zincblende InP, O_P-Si_In pair, charge 0, Cs symmetry, local vibrational mode: the 7th highest of 8, in a phonon gap
functional: DFT (r2SCAN)
remark: its lab check passed, but had no case like this
harmonic wavenumber shift Δν on substituting ¹⁸O for ¹⁶O at the defect's oxygen site: -3.5 cm⁻¹
harmonic vibrational frequency shift on substituting ³⁰Si for the defect's ²⁸Si: -0.9 cm⁻¹

zinc-blende SiGe (space group F-43m), B on Si's site next to Sb on Si's site, an ordered alloy, charge 0, Cs symmetry, local vibrational mode: the 2nd highest of 3
functional: DFT (r2SCAN)
change in harmonic wavenumber when the defect's boron-11 atom is replaced by boron-10: 24.6 cm⁻¹

2H-WSe₂, O_Se-Hᵢ pair, 2H polytype, at the measured lattice, charge +1, C3v symmetry, local vibrational mode: the 4th highest of 4, 2-fold degenerate
functional: DFT (r2SCAN)
H→D isotope shift of the defect's harmonic vibrational frequency: -26.3 cm⁻¹
harmonic isotopic frequency ratio ω_H/ωD (D substituted for the H atom of the defect): 1.070
harmonic wavenumber shift Δν on substituting ¹⁸O for ¹⁶O at the defect's oxygen site: -19.2 cm⁻¹

ordered Hf₀.₅Zr₀.₅O₂ (space group Pc, no. 7), Si_Hf center, polar orthorhombic phase, Hf and Zr in alternate (001) planes, charge -1, C1 symmetry, local vibrational mode: the only one, mainly a stretch of O-Si
functional: DFT (r2SCAN)
remark: its lab check passed, but had no case like this
harmonic vibrational frequency shift on substituting ³⁰Si for the defect's ²⁸Si: -5.5 cm⁻¹
¹⁶O → ¹⁸O isotope shift of the harmonic frequency for an O atom 1.67 Å from the defect Si atom: -28.0 cm⁻¹

cubic Y₂O₃ (space group Ia3̄, no. 206), Al_Y-Oᵢ pair, charge -2, C1 symmetry, local vibrational mode: the highest of 5, shared by the defect's O and Al
functional: DFT (r2SCAN)
remark: its lab check passed, but had no case like this
harmonic wavenumber shift Δν on substituting ¹⁸O for ¹⁶O at the defect's oxygen site: -29.8 cm⁻¹

rutile GeO2 (space group P42/mnm), vacancy of Ge next to interstitial H, charge -3, Cs symmetry, local vibrational mode: the 2nd highest of 2, a bend or wag of H across its bond to O
functional: DFT (r2SCAN)
H→D isotope shift of the defect's harmonic vibrational frequency: -280.2 cm⁻¹
harmonic isotopic frequency ratio ω_H/ωD (D substituted for the H atom of the defect): 1.298
¹⁶O → ¹⁸O isotope shift of the harmonic frequency for an O atom 0.99 Å from the defect H atom: -7.2 cm⁻¹

A-type La₂O₃, Oᵢ-Oᵢ pair, charge -2, at a 6-fold site of O, C1 symmetry, local vibrational mode: the 4th highest of 6
functional: DFT (r2SCAN)
remark: its lab check passed, but had no case like this; may lie within the host's longitudinal optical band
¹⁶O → ¹⁸O isotope shift of the harmonic frequency (both defect O atoms substituted): -3.7 cm⁻¹

β-Ga₂O₃ (space group C2/m, no. 12), C_O-Ge_Ga pair, charge 0, at a 3-fold site of O and a 4-fold site of Ga, C1 symmetry, local vibrational mode: the highest of 2, mainly a stretch of Ge-C
functional: DFT (r2SCAN)
remark: its lab check passed, but had no case like this
harmonic vibrational frequency shift on substituting ¹³C for the defect's ¹²C: -31.9 cm⁻¹